First-principles data

r²SCAN+rVV10 run on PbMn2O6 in P-31m, trigonal finished: shear modulus = 92 GPa, Young's modulus = 237 GPa
r²SCAN+rVV10 with the RPA's correction run on PbSn3O8 in P2/m, neutral O vacancy finished: energy of a vacancy of O with the RPA's correction = 3.27 eV
DFT-r2SCAN run on LaZn3Al2 in Cmmm, orthorhombic finished: volume = 18.6 Å³ per atom
DFT-HSE06 run on Al2SnS4 in Fddd, orthorhombic finished: calculated band gap = 2.69 eV
DFT-HSE06 run on KCdAs in P4/nmm, tetragonal finished: calculated band gap = 0.90 eV
r²SCANh run on Ca23GeSb8(BO3)8 in P3, trigonal finished: volume = 18.3 Å³ per atom
r²SCAN+rVV10 run on α′-P4Se3, (110) surface finished: surface energy = 0.16 J/m²
r²SCAN+rVV10, against HSE06's band edges run on BaCdSiTe4 in Ama2, orthorhombic, Vac_{Cd} center finished: defect's donor level, below the conduction-band bottom = 1.07 eV
r²SCAN+rVV10 run on Mg11Al2O2(NH)2(CN2)9Cl2 in P-3m1 finished: volume = 11.1 Å³ per atom
DFT-r2SCAN run on CuP3 in I-42d, tetragonal finished: net magnetic moment = 0.00 μB per atom
r²SCAN+rVV10 run on K3BiSe3 in P213 finished: net magnetic moment = 0.00 μB per atom
DFT-PBEsol run on Hf3Zr2Hg2C2N2 in R-3m, rhombohedral, (0001) surface finished: work function = 4.46 eV